1. Mo4GaGeC2 [P-6m2], Sb substituting for Ge, 1 in 4: optPBE-vdW density of states within about 0.4 eV of the Fermi level 0.600 states/eV per atom
2. tetradymite-type Sb2SeTe2 [R-3m], Ge substituting for Te, 1 in 14: rVV10 substitution energy 1.3 eV
3. AuInTe₂ [I-42m], (001) face, film thickness 6.9 Å: r²SCAN+SOC surface energy 0.1 J/m²
4. WMn₄Al [F-43m], molybdenum on the manganese site, 1-in-16 replacement: DFT (PBEsol) (remark: doubtful) net spin moment of the cell 5.825 μB
5. ScNb₂Si₂ [P4/mbm], (100) face, film thickness 6.9 Å: r2SCAN meta-GGA density of states within about 0.2 eV of the Fermi level 0.886 states/eV per atom
6. Hf₂FeIn [P4/mmm]: DFT (PBEsol) density of states within about 0.4 eV of the Fermi level 0.900 states/eV per atom
7. Sr₅CaNi₃Si₉ [Amm2]: SevenNet-l3i5 (machine-learned potential) energy of mixing from Ca2NiSi3 and Sr2NiSi3 in the P-62m structure -3.862 meV/atom
8. Fe₇Co₅Ni₂ [P4/mmm], aluminum on the cobalt site (site 2 of 3), 20% Al doping: OFR2 density of states within about 0.4 eV of the Fermi level 0.908 states/eV per atom, spin polarisation near the Fermi level -65.05 %, net spin moment of the cell 27.08 μB, largest spin moment on one atom 2.920 μB
9. Pt₃NiO₈ [R-3m], free-standing 2D crystal, 1 ML: HISS electron affinity 6.5 eV
10. Sc3Zr3MnSb2 [P-62m]: BLYP density of states within about 0.4 eV of the Fermi level 1.113 states/eV per atom, spin polarisation near the Fermi level 13.35 %, largest spin moment on one atom 1.644 μB
11. Mg₃Ir₂CuIn₃ [P-62m], cadmium on the magnesium site, 1-in-9 replacement: DFT (PBEsol) substitution energy 0.7 eV
12. ordered SnS₀.₅Se₀.₅ [R3m], indium on the tin site (next to 3 S), 1-in-14 replacement: vdW-DF-cx (remark: doubtful: it includes the strain energy of another functional's geometry) substitution energy 0.1 eV
13. ordered Ge₀.₇₅Si₀.₂₅ [Cmcm], neutral antisite silicon on the germanium sublattice (next to 4 Ge), cell size N_atoms = 32: r2SCAN meta-GGA mean outward shift of the defect site's first shell of neighbours -0.038 Å, largest shift of a host atom 0.040 Å
14. ordered InP₀.₃₇₅As₀.₆₂₅ [R3m], neutral missing indium atom (site 3 of 8), cell size N_atoms = 48: r²SCAN+D4 (remark: doubtful: the moment doesn't fit the electron count, so bands are partly filled on this k-mesh) net spin moment of the cell 2.111 μB, largest spin moment on one atom 0.409 μB
15. CsAlCl4 [Pnma], S substituting for Cl (site 1 of 3), 1 in 32: r²SCAN+D3(BJ)-ATM substitution energy 3.0 eV
16. ordered AlP₀.₁₂₅As₀.₇₅Sb₀.₁₂₅ [Pmm2], tellurium on the antimony site, 1-in-4 replacement: AM05 (remark: doubtful: it includes the strain energy of another functional's geometry) substitution energy 0.1 eV
17. ordered Hg₀.₅Mg₀.₅Se [I-42d]: OFR2 volume 27 Å³ per atom
18. Ga3Al2N3As2 [R3m]: r2SCAN meta-GGA lattice constant a 3.468 Å, lattice constant c 43.66 Å
19. ScZrRuIr [F-43m]: PET-OMAD-S (machine-learned potential) formation energy -0.8 eV per atom
20. Rh₃Te₈ [R-3], selenium on the tellurium site (4-fold site), 1-in-24 replacement: AM05 density of states within about 0.4 eV of the Fermi level 0.359 states/eV per atom
21. SrNiCu₂Ga₄ [R-3m], palladium on the nickel site, 1-in-4 replacement: SG4 density of states within about 0.4 eV of the Fermi level 0.361 states/eV per atom
22. 3R β-CuCNS, molybdenum on the copper site, 1-in-8 replacement: r2SCAN meta-GGA net spin moment of the cell 1 μB, largest spin moment on one atom 0.396 μB
23. GeSb4STe6 [P-3m1], Bi substituting for Sb (next to 6 Te), 1 in 12: r²SCANh (remark: doubtful) computed widest gap near the Fermi level 0.519 eV, computed gap between filled and empty levels 0.519 eV
24. MoRh2Co [Pmm2]: DFT (PBEsol) density of states within about 0.4 eV of the Fermi level 1.008 states/eV per atom, spin polarisation near the Fermi level 0.07 %, largest spin moment on one atom 0.585 μB
25. NbSn₅ [Pmma], vanadium on the niobium site, 1-in-4 replacement: DFT (PBEsol) substitution energy 0.4 eV
26. TiCoGe₂ [P4/nmm], (100) face, film thickness 9.2 Å: HSE06 hybrid DFT work function 4.5 eV
27. WTiC₂ [P31m], (10-10) face, film thickness 5.9 Å: r²SCAN+SOC surface energy 2.3 J/m²
28. ordered AlAs₀.₅Sb₀.₅ [I-42d], lead on the aluminum site, 1-in-20 replacement: r2SCAN meta-GGA lattice constant a 5.963 Å, lattice constant c 11.90 Å, mean distance from the doped site to its 4 nearest neighbours 2.865 Å, change in volume per atom 1.877 %
29. KAlTe₂ [C2/c]: PET-OMAD-S (machine-learned potential) formation energy -0.7 eV per atom
30. MgScS₂ [R-3m], (11-20) face, film thickness 5.4 Å: r2SCAN meta-GGA computed band gap 0.0 eV
31. AcMoGeO₆ [P312], neutral molybdenum self-interstitial, 27-atom host supercell, chemical potentials taken from the elemental phases: r2SCAN meta-GGA (remark: doubtful: it includes the strain energy of another functional's geometry) formation energy 3.2 eV
32. ordered Sb₂Se₁.₂₅S₀.₂₅Te₁.₅ [Cm]: r²SCAN+D3(BJ) (remark: doubtful: it includes the strain energy of another functional's geometry) formation energy -0.2 eV per atom